Sn₃Te₄ in Cmmm, no. 65, temperature: 300 by Boltzmann equation in r2SCAN -> mean width of the phonons, as a share of their frequency, in r2SCAN at 300 K 5.7 %, share of the lattice thermal conductivity that is tunnelling between modes at 300 K by the Boltzmann equation in r2SCAN 20.00 %
Ag₂FeSnTe₄ in I-42m, no. 121 by Boltzmann equation in r2SCAN -> mean width of the phonons, as a share of their frequency, in r2SCAN at 300 K 3.3 %
O₆Rb₈Sn in P6₃cm, no. 185 by Boltzmann equation in r2SCAN -> mean width of the phonons, as a share of their frequency, in r2SCAN at 300 K 8.2 %
K₂PtBr₄ (potassium tetrabromoplatinate(II)) in P4/mmm, no. 123 by Boltzmann equation in r2SCAN -> mean width of the phonons, as a share of their frequency, in r2SCAN at 300 K 8.9 %
AgAsMg in Pnma, no. 62 by Boltzmann equation in r2SCAN -> mean width of the phonons, as a share of their frequency, in r2SCAN at 300 K 11.8 %
ScSnH in Pnma, temperature: 300 by Boltzmann equation in r2SCAN -> mean width of the phonons, as a share of their frequency, in r2SCAN at 300 K 3.4 %, share of the lattice thermal conductivity that is tunnelling between modes at 300 K by the Boltzmann equation in r2SCAN 6.40 %
Ag₂GeHgSeTe₃ in Cm, no. 8 by Boltzmann equation in r2SCAN -> mean width of the phonons, as a share of their frequency, in r2SCAN at 300 K 9.8 %
Cu8GeS6 in Pmn21 by Boltzmann equation in r2SCAN -> mean width of the phonons, as a share of their frequency, in r2SCAN at 300 K 27.0 %
ordered Hf₀.₈₇₅Ti₀.₁₂₅O₂ in P-1, no. 2 by Boltzmann equation in r2SCAN -> mean width of the phonons, as a share of their frequency, in r2SCAN at 300 K 1.8 %
Pb₂MoO₅ (dilead molybdate) in C2/m, no. 12 by Boltzmann equation in r2SCAN -> mean width of the phonons, as a share of their frequency, in r2SCAN at 300 K 20.7 %